{"formula": "(001)-oriented SrSc3InO2 surface", "sg": "P4/nmm", "xc": "r2SCAN meta-GGA", "surface energy per unit area [J/m2]": 0.37}
{"formula": "(021)-oriented D0a MoNi3 surface", "case": "nonmagnetic calculation", "xc": "r2SCAN meta-GGA", "surface energy per unit area [J/m2]": 2.57}
{"formula": "Mg2ZnS3", "sg": "Cc", "case": "(101) surface", "xc": "r2SCAN meta-GGA", "surface energy per unit area [J/m2]": 0.63}
{"formula": "(11-24)-oriented Ni2Sn surface", "sg": "P63/mmc", "case": "nonmagnetic calculation", "xc": "r2SCAN meta-GGA", "surface energy per unit area [J/m2]": 1.24}
{"formula": "(11-2)-oriented LiLu2BiO6 surface", "sg": "P21/c", "xc": "r2SCAN meta-GGA", "surface energy per unit area [J/m2]": 1.14}
{"formula": "(111)-oriented Y4Ir3 surface", "sg": "I-43d", "xc": "r2SCAN meta-GGA", "surface energy per unit area [J/m2]": 1.34}
{"formula": "Ir2Ge5", "sg": "C2/c", "case": "(30-1) surface", "xc": "r2SCAN meta-GGA", "remark": "perhaps lowered by a distortion", "surface energy per unit area [J/m2]": 1.02}
{"formula": "(112)-oriented Ac2MgZrTe6 surface", "sg": "P21/c", "xc": "r2SCAN+rVV10", "surface energy per unit area [J/m2]": 0.60}
{"formula": "(111)-oriented Tl3NbS4 surface", "sg": "Pnma", "xc": "r2SCAN+rVV10", "surface energy per unit area [J/m2]": 0.26}
{"formula": "Cd4ZnO5", "sg": "I4/m", "case": "(112) surface", "xc": "r2SCAN+rVV10", "surface energy per unit area [J/m2]": 1.30}
{"formula": "(0001)-oriented LiGe10MoTe8Se4 surface", "sg": "P3m1", "xc": "r2SCAN+rVV10", "remark": "may be polar", "surface energy per unit area [J/m2]": 0.34}
{"formula": "(001)-oriented Sr2(O2)(OH)2 surface", "sg": "C2/m", "xc": "r2SCAN meta-GGA", "surface energy per unit area [J/m2]": 0.11}
{"formula": "(CO2)(SO2F2)", "sg": "Cmm2", "case": "(023)-oriented surface", "xc": "r2SCAN+rVV10", "surface energy per unit area [J/m2]": 0.13}
{"formula": "(11-23)-oriented ZnGa4As4S surface", "sg": "R3m", "xc": "r2SCAN meta-GGA", "remark": "may be polar", "surface energy per unit area [J/m2]": 0.84}
{"formula": "Hg2Cd3SeS4", "sg": "I-4m2", "case": "(001) surface", "xc": "r2SCAN+rVV10", "surface energy per unit area [J/m2]": 0.28}
{"formula": "Ta2OsIr4Pd", "sg": "P4/mmm", "case": "(113) surface", "xc": "r2SCAN meta-GGA", "surface energy per unit area [J/m2]": 2.95}